Simulation summary

When a 2D sheet of Ni<sub>2</sub>PTe<sub>2</sub> [#194] (number of layers: 2) is calculated with DFT (LDA) (remark: doubtful), the work function Φ is 4.52 eV.
When the (110) facet of Co<sub>3</sub>CuPt<sub>4</sub> [#123] (7.6 Å thick film) is calculated with DFT-HSE06 (remark: doubtful: the cells may be in different spin or electronic states, so their differences needn't come from the stated change), the work function Φ is 4.82 eV.
When the (010) facet of N<sub>5</sub>Nb<sub>3</sub>Ti<sub>2</sub> [#12] (8.6 Å thick film) is calculated with DFT-PBEsol, the work function Φ is 2.97 eV.
We ran DFT-r2SCAN on the (101) facet of CaFe<sub>2</sub>Si<sub>2</sub> [#139] (3.6 Å thick film) and found that its work function Φ is 4.88 eV.
We ran DFT-PBEsol on the (100) facet of AsLaRh<sub>2</sub>Sb [#129] (6.6 Å thick film) and found that its work function Φ is 4.00 eV.
When the (110) surface of Ta8Ni [I4/mmm] (13.5 Å film) is calculated with DFT-PBEsol, the work function Φ is 4.92 eV.
We ran r2SCAN+rVV10 on the (100) facet of TeTi [#62] (10.1 Å thick film) and found that its work function Φ is 4.66 eV.
We ran DFT-PBEsol on the (101) facet of CaPd<sub>4</sub>Sn<sub>2</sub> [#140] (11.6 Å thick film) and found that its work function Φ is 4.18 eV.
We ran DFT-PBEsol on the (110) surface of TaNb2Al [P4/mmm] (11.9 Å film) and found that its work function Φ is 4.82 eV.
When the (11-20) surface of B2NP [R3m] (4.4 Å film) is calculated with DFT-r2SCAN, the work function Φ is 5.50 eV.
When the (10-10) facet of Hf<sub>2</sub>MgPt<sub>4</sub>Zn [#166] (3.9 Å thick film) is calculated with DFT-HSE06, the work function Φ is 4.05 eV.
When the (100) facet of Ag<sub>3</sub>CaIn [#107] (6.2 Å thick film) is calculated with HISS+SOC, the work function Φ is 3.38 eV.
We ran DFT-HSE06 on the (110) facet of Co<sub>2</sub>GeRuSi<sub>2</sub> [#99] (8.1 Å thick film) (remark: doubtful) and found that its work function Φ is 4.77 eV.
We ran optB88-vdW on a thin (100)-oriented layer of CuHfPt<sub>2</sub> (thickness ≈ 8 Å, indexed as {110} in the underlying tetragonal cell, Li substituted for the outermost Cu) and found that its work function Φ is 4.45 eV.
When the (11-20) facet of B<sub>2</sub>C<sub>2</sub>HfSr [#164] (5.9 Å thick film) is calculated with DFT-PBEsol, the work function Φ is 2.57 eV.
We ran DFT-PBEsol on the (001) facet of C<sub>2</sub>TcU [#62] (16.4 Å thick film) and found that its work function Φ is 4.69 eV.
When the (010) surface of La8CuSn2 [P-1] (6.4 Å film) is calculated with DFT-PBEsol, the work function Φ is 3.22 eV.
We ran DFT-r2SCAN on a thin (001)-oriented layer of Al<sub>2</sub>NiPd<sub>6</sub> (thickness ≈ 12 Å, indexed as {110} in the underlying tetragonal cell, Ga substituted for the outermost Al) and found that its work function Φ is 4.82 eV.
We ran DFT-r2SCAN on the (101) facet of Ni<sub>2</sub>PtSc<sub>3</sub> [#123] (12.0 Å thick film) and found that its work function Φ is 3.47 eV.
We ran DFT (LDA) on the (311) facet of fluorite-type PtSn<sub>2</sub> (3.9 Å thick film) and found that its work function Φ is 4.32 eV.
When the (001) facet of Ag<sub>3</sub>Au [#63] (7.1 Å thick film) is calculated with TM (remark: doubtful: the k-mesh, or the interpolation on it, may be too coarse), the work function Φ is 4.81 eV.
We ran DFT (LDA) on the (10-10) facet of Co<sub>5</sub>Mo [#189] (3.8 Å thick film) and found that its work function Φ is 4.46 eV.
We ran DFT (LDA) on the (11-20) facet of C<sub>4</sub>MoTi<sub>2</sub>V [#160] (7.5 Å thick film) and found that its work function Φ is 4.32 eV.
We ran DFT-HSE06 on a Sn-on-Ga substitution in a sheet of GaNi<sub>3</sub>Te<sub>2</sub> (25% Sn doping) and found that its work function Φ is 4.51 eV.
We ran HSE12s on the (001) surface of Zr2O [P42/mnm] (9.8 Å film) and found that its work function Φ is 3.28 eV.
When the (100) facet of P<sub>3</sub>Pd<sub>4</sub>Sr<sub>2</sub> [#119] (6.3 Å thick film) is calculated with r2SCAN+rVV10, the work function Φ is 3.94 eV.
When the (101) facet of Ga<sub>10</sub>PdSr<sub>2</sub> [#139] (4.3 Å thick film) is calculated with DFT-PBEsol, the work function Φ is 3.91 eV.
We ran DFT-HSE06 on the (110) facet of ordered Ba<sub>0.5</sub>Sr<sub>1.5</sub>Cu [#12] (4.2 Å thick film) and found that its work function Φ is 2.50 eV.
When the (010) surface of Ba4AuAg2 [C2/m] (12.0 Å film) is calculated with r2SCAN+SOC, the work function Φ is 2.45 eV.
When the (110) facet of ordered Sr<sub>2.5</sub>Ca<sub>0.5</sub>Zn<sub>2</sub> [#123] (8.2 Å thick film) is calculated with DFT (LDA), the work function Φ is 1.77 eV.
When the (010) facet of Sn<sub>2</sub>SrZn [#11] (13.5 Å thick film) is calculated with DFT-PBEsol, the work function Φ is 3.79 eV.
We ran DFT (LDA) on the (110) facet of IrNb<sub>2</sub>Pd [#123] (6.0 Å thick film) and found that its work function Φ is 4.23 eV.